First-principles data

With MACE-MPA-0+D3(BJ) (machine-learned potential), we obtain for Sc2InGaO6 (P-3m1) (-1.6% biaxial strain in the (0001) plane) an E(ε) − E(0) of 7.568 meV per atom and an avg. in-plane stress (+ = tension) of -6.334 GPa.

With CHGNet 0.3.0 (machine-learned potential), we obtain for a sheet of W2MoS5Se (+1% uniaxial strain along a shortest lattice vector, other dimensions held) an E(ε) − E(0) of 0.840 meV per atom and an in-plane uniaxial stress (+ tensile, − compressive) of 0.881 N/m.

With SevenNet-l3i5 (machine-learned potential), we obtain for Ca4PSbO (I4mm) (+1.6% biaxial strain in the (001) plane, other dimensions held) an E(ε) − E(0) of 5.217 meV per atom and an avg. in-plane stress (+ = tension) of 2.058 GPa.

Calculations on BaAlSiH (P3m1) (-2.4% biaxial strain in the (0001) plane) with SCAN yield an E(ε) − E(0) of 12.20 meV per atom and an avg. in-plane stress (+ = tension) of -3.928 GPa.

With GGA-PBEsol, we obtain for Re4As6S3 (R3m) (+2% uniaxial strain along [11-20]) an E(ε) − E(0) of 3.384 meV per atom and an axial stress under uniaxial loading (tensile positive) of 3.009 GPa.

Calculations on CdHgSTe (P3m1) (+0.8% biaxial strain in the (0001) plane) with Stillinger-Weber (force field) yield an E(ε) − E(0) of 1.060 meV per atom and an avg. in-plane stress (+ = tension) of 0.731 GPa.

Calculations on Sr3ZrTi2O9 (P4/mmm) (+2% biaxial strain in the (110) plane) with GGA-PBEsol yield an E(ε) − E(0) of 10.00 meV per atom and an avg. in-plane stress (+ = tension) of 6.386 GPa.

Calculations on ZrSnSe4 (P-3m1) (-1% biaxial strain in the (0001) plane) with PBE+D3(BJ) yield an E(ε) − E(0) of 2.296 meV per atom and an avg. in-plane stress (+ = tension) of -1.369 GPa.

With EAM (force field), we obtain for WMo (P2/m) (+3% biaxial strain in the (001) plane, other dimensions held) an E(ε) − E(0) of 54.73 meV per atom and an avg. in-plane stress (+ = tension) of 17.19 GPa.

Calculations on InGa3PAs3 (Pmm2) (+3% uniaxial strain along [010], other dimensions held) with PET-OMAD-S (machine-learned potential) yield an E(ε) − E(0) of 7.168 meV per atom and an axial stress under uniaxial loading (tensile positive) of 3.196 GPa.

Calculations on TiMo7 (C2/m) (-1% uniaxial strain along [001]) with PET-OMAD-S (machine-learned potential) yield an E(ε) − E(0) of 0.818 meV per atom and an axial stress under uniaxial loading (tensile positive) of -1.835 GPa.

With GGA-PBEsol, we obtain for Li4CaN2 (I41/amd) (+2.4% biaxial strain in the (001) plane) an E(ε) − E(0) of 5.687 meV per atom and an avg. in-plane stress (+ = tension) of 3.189 GPa.

With PET-OMAD-S (machine-learned potential), we obtain for Mg2NCl (magnesium nitride chloride) (R-3m) (+1.5% shear strain between [11-20] and [1-100]) an E(ε) − E(0) of 0.800 meV per atom and a shear stress of 1.244 GPa.

With GGA-PBE, we obtain for InGaN2 (P-4m2) (+1.8% shear strain between [110] and [001]) an E(ε) − E(0) of 1.396 meV per atom and a shear stress of 1.779 GPa.

With PET-MAD-S 1.6 (machine-learned potential), we obtain for TaNO (C2/m) (+1.5% shear strain between [001] and [010]) an E(ε) − E(0) of 0.498 meV per atom and a shear stress of 0.830 GPa.

Calculations on PbMg2SeTe2 (Imm2) (+1% uniaxial strain along [010]) with BLYP+D3 yield an E(ε) − E(0) of 0.142 meV per atom and an axial stress under uniaxial loading (tensile positive) of 0.097 GPa.